{"formula": "MnCr₂VTe₆", "sg": "#146", "xc": "r²SCAN+rVV10", "Mn 3d partial density of states at the Fermi level per eV per Mn atom": 0.26, "Cr 3d partial density of states at the Fermi level per eV per Cr atom": 0.38, "V 3d partial density of states at the Fermi level per eV per V atom": 1.14, "Te 5s partial density of states at the Fermi level per eV per Te atom": 0.029, "Te 5p partial density of states at the Fermi level per eV per Te atom": 0.37}
{"formula": "Ba₃Au", "sg": "#62", "xc": "r2SCAN", "mean atomic volume [A^3/atom]": 48.5}
{"formula": "TmFe₂O₄", "sg": "#12", "xc": "r²SCAN+U", "C44 [GPa]": 78.6, "C55 [GPa]": 75.2, "C66 [GPa]": 59.0, "C15 [GPa]": 9.8, "C25 [GPa]": -5.1, "C35 [GPa]": -6.5}
{"formula": "Sr₂Pt₄CuAl₃", "sg": "#115", "xc": "r2SCAN", "unscreened plasma energy of the conduction electrons [eV]": 4.66, "lowest unscreened intraband plasma energy over electric-field directions [eV]": 3.22, "lowest plasmon frequency [eV]": 11.92, "−ε1/ε2 at 633 nm": 0.49, "percentage of solar radiation absorbed by an opaque slab [%]": 34, "visible light transmittance of a 10 nm film [%]": 33}
{"formula": "LaSc₅Mg₄", "sg": "#123", "xc": "r2SCAN", "D(EF) [per eV per atom]": 0.83}
{"formula": "K2Sn3I8", "sg": "C2/m", "xc": "r²SCAN+rVV10", "E_above_hull [meV per atom]": 31, "cohesive energy Ec [eV/atom]": 2.69, "density ρ [g/cm^3]": 4.13, "formation energy per atom including spin-orbit coupling [eV/atom]": -0.837}
{"formula": "SrCaPt₂Sn₄", "sg": "#38", "xc": "r2SCAN", "formation energy from the elements [eV/atom]": -0.77}
{"formula": "ScRh₃B₄", "sg": "#176", "xc": "r2SCAN", "C11 [GPa]": 368, "C12 [GPa]": 142, "C13 [GPa]": 186, "C33 [GPa]": 408, "C44 [GPa]": 123}
{"formula": "Hf4Ti2C3P3", "sg": "C2/c", "xc": "r2SCAN", "bulk resistivity times mean free path along the axis where the product is largest [×10⁻¹⁶ Ω m²]": 57.2}
{"formula": "CaSc₃Al₈", "sg": "#160", "xc": "r2SCAN", "avg. Bader charge (Ca) [e]": 1.23, "avg. Bader charge (Sc) [e]": 1.36, "avg. Bader charge (Al) [e]": -0.66}
{"formula": "YZnGa₂Al", "sg": "#119", "xc": "r2SCAN", "plasma energy [eV]": 4.36, "rms Fermi velocity ⟨v_F²⟩^(1/2) [×10⁵ m/s]": 5.43, "ρ·λ [×10⁻¹⁶ Ω m²]": 16.1, "lowest free-carrier plasma energy [eV]": 4.15, "highest plasma frequency ωp in any direction [eV]": 4.74, "resistivity × MFP along the best axis [×10⁻¹⁶ Ω m²]": 12.3}
{"formula": "half-Heusler MgAgAs", "xc": "r2SCAN", "spectral position of the reflectivity minimum [nm]": 450, "reflectivity at the bottom of the spectral dip [%]": 32}
{"formula": "NdNiSb2", "sg": "P4/nmm", "xc": "r2SCAN", "unscreened plasma energy of the conduction electrons [eV]": 3.86, "lowest unscreened intraband plasma energy over electric-field directions [eV]": 2.21, "lowest plasmon frequency [eV]": 15.62, "−ε1/ε2 at 633 nm": 0.06, "percentage of solar radiation absorbed by an opaque slab [%]": 42, "visible light transmittance of a 10 nm film [%]": 35}
{"formula": "V₂(PO₄)(P₂O₇)", "sg": "#2", "xc": "r²SCAN+U", "C45 [GPa]": -8.2, "C46 [GPa]": -0.3, "C56 [GPa]": -3.2}
{"formula": "NiCoAs2S2", "sg": "P21", "xc": "r2SCAN", "mean Ni Bader volume [Å3]": 10.8, "mean Co Bader volume [Å3]": 10.4, "mean As Bader volume [Å3]": 16.7, "mean S Bader volume [Å3]": 17.4}
{"formula": "LiScVCl6", "sg": "P-31c", "xc": "r²SCAN+U", "mean atomic volume [A^3/atom]": 22.2}
{"formula": "Rb₂VTeSe₂", "sg": "#12", "xc": "r²SCAN+rVV10", "E_above_hull [meV per atom]": 27, "cohesive energy Ec [eV/atom]": 3.54, "density ρ [g/cm^3]": 4.00, "formation energy per atom including spin-orbit coupling [eV/atom]": -1.119}
{"formula": "GdCuS₂", "sg": "#14", "xc": "r2SCAN", "me* (DOS) [m₀]": 0.74, "NC (300 K) [cm^-3]": 1.6e+19, "energy of the next same-spin conduction band above the lowest conduction band [eV]": 0.33, "valence-band hole effective mass [m₀]": 0.72, "hole DOS mass mdh [m₀]": 0.95, "effective valence band density of states (300 K) [cm^-3]": 2.3e+19}
{"formula": "K₂HoBiS₄", "sg": "#10", "xc": "r²SCAN+rVV10 shifted to the HSE06 gap", "refractive index n for 589 nm light polarised almost normal to the a–b plane": 2.44, "nb(589 nm)": 2.69, "principal refractive index at 589 nm (4° from a)": 2.70}
{"formula": "Ag5SbTe4", "sg": "C2/m", "xc": "r²SCAN+rVV10", "remark": "metallic, and in good metals electrons carry most of the heat", "bulk-to-shear modulus ratio": 3.70, "longitudinal sound velocity [km/s]": 3.03, "shear sound velocity [km/s]": 1.35, "Debye velocity [km/s]": 1.52, "Debye temp. [K]": 154, "glass limit of κ_lat [W/(m K)]": 0.37}
{"formula": "CoFeP₄O₁₂", "sg": "#15", "xc": "HSE06", "calculated band gap [eV]": 3.46}
{"formula": "Hf₃Nb₃Sn₂", "sg": "#155", "xc": "r2SCAN", "magnitude of e²qQ/h at the Nb site [MHz]": 56.0, "maximum niobium nuclear quadrupole resonance (NQR) frequency [MHz]": 9.33, "electric field gradient (EFG) Vzz at tin nuclei [×10²¹ V/m²]": 0.27, "ηQ(Sn)": 0.00}
{"formula": "Y₆Ru₅Rh", "sg": "#71", "xc": "r2SCAN", "unscreened plasma energy of the conduction electrons [eV]": 5.85, "lowest unscreened intraband plasma energy over electric-field directions [eV]": 5.44, "lowest plasmon frequency [eV]": 11.58, "−ε1/ε2 at 633 nm": 0.20, "percentage of solar radiation absorbed by an opaque slab [%]": 40, "visible light transmittance of a 10 nm film [%]": 40}
{"formula": "NiZnSb", "sg": "F-43m", "xc": "r2SCAN", "ε1 at 633 nm": 6.1, "imaginary part of the dielectric function at 633 nm": 11}